Computed values

Within r2SCAN+rVV10, the reaction Hf* + 4 Cl* + 3 H(Me2amd)(g) → Hf vacancy + HfCl(Me2amd)3(g) + 3 HCl(g) (Me2amd = N,N'-dimethylacetamidinate) at a top Hf atom (originally bonded to 4 O and 3 Cl) on Cl-covered monoclinic HfO2(-111), 9.2 Cl atoms/nm² (1.31 nm² surface cell) (remark: this method missed its lab check on which materials etch; includes the strain of a crowded layer; may include a rearrangement of the surface) is found to have a net reaction energy per atom removed of 1.99 eV.
P42/nmc tetragonal HfO2, Mg on 6.25% of cation sites, compensating O vacancies on 3.12% of O sites (0 GPa, Hf30Mg2O62 quasirandom supercell, single configuration) was studied in r2SCAN meta-GGA (remark: not checked against measurements; the tetragonal cell is distorted, and is tetragonal only on average), where its calculated bandgap energy (counting any defect levels) equals 4.9 eV.
Within optB86b-vdW on r2SCAN geometries, Na_Hf in HfN (space group Fm-3m) (remark: not checked against measurements) is found to have a solution energy of Na relative to bulk Na and bulk Hf of 1.50 eV.
Within HSE06 on r2SCAN geometries, an O atom (bonded to 1 In, 1 Ga and 1 Zn; 3.36 Å from the defect) at interstitial H (charge +1; as a hydroxyl; nearest metals In at 2.6 Å, Ga at 2.6 Å, In at 2.7 Å, Ga at 2.7 Å and Ga at 3.0 Å) in amorphous In-Ga-Zn oxide (In:Ga:Zn = 2:2:1) (remark: such values missed their lab check; a learned potential made the glass) is found to have a ¹⁷O C_Q of -3.65 MHz.